Crystal & Symmetry & Method & Remark & Magnetic moment [μB per atom] & experiment \\
\hline
pseudo-hollandite TlCr$_5$Se$_8$ & - & r2SCAN+rVV10 & - & 1.07 & - \\
szomolnokite (FeSO4·H2O) & C2/c & hybrid DFT (HSE06) & in its own antiferromagnetic order & 0.00 & - \\
Sc2Co & I4/mcm & optB86b-vdW & - & 0.00 & - \\
tetragonal CsO2 & I4/mmm & BLYP & - & 0.33 & - \\
red bronze KMo$_3$O$_9$ & - & vdW-DF3-opt2 & - & 0.00 & - \\
inverse spinel CoFe$_2$O$_4$ & Imma & hybrid DFT (HSE06) & - & 0.43 & CoFe2O4 (inverse spinel, Fd-3m): saturation moment per atom = 0.529 μB (extrapolated to 0 K) \\
C14 Laves phase NbFe2 & P63/mmc & r2SCAN0 & - & 1.66 & - \\
B20 FeGe & - & RPBE & - & 0.55 & saturation moment per atom = 0.5 μB (B20, bulk, field-saturated helimagnet) \\
Co2SiO4 & Pnma & PBE0 & - & 0.21 & - \\
inverse Heusler Fe$_2$CoGa & - & revTPSS & - & 1.30 & Fe2CoGa (L2_1, Fm-3m): saturation moment per atom = 1.27 μB \\
ilmenite (FeTiO$_3$) & - & optB88-vdW & - & 0.80 & - \\
monoclinic WO$_2$ & - & r2SCAN+D3 & - & 0.00 & - \\
La$_3$Si$_2$ & P4/mbm & vdW-DF2 & - & 0.00 & - \\
Y$_3$Fe$_5$O$_{12}$ & Ia-3d & r2SCAN+D4 & - & 0.25 & saturation moment per atom = 0.25 μB (garnet, 0 K) \\
GdRh & Pm-3m & optB86b-vdW & - & 3.50 & GdRh (phase not stated): saturation moment per atom = 3.3 μB (4.2 K) \\
corundum-type Ti$_2$O$_3$ & - & RPBE & - & 0.00 & - \\
VMoO$_5$ & P4/n & HSEsol & in its own antiferromagnetic order & 0.00 & - \\
MoPt2-type VPt$_2$ & - & DFT (LDA) & - & 0.00 & - \\
Ce$_{15}$B$_8$N$_{25}$ & R-3c & BLYP & - & 0.18 & - \\
BiMn2O5 & Pbam & r2SCAN+rVV10 & in its own antiferromagnetic order & 0.00 & - \\
Cr$_5$B$_3$ & I4/mcm & PBE0 & - & 0.17 & - \\
Na$_7$Co$_2$O$_6$ & C2/c & PBE0 & - & 0.07 & - \\
Cs2KMnF6 & Fm-3m & optB88-vdW & - & 0.40 & - \\
Gd-211 (BaGd$_2$CuO$_5$) & - & DFT-PBEsol & in its own antiferromagnetic order & 0.00 & - \\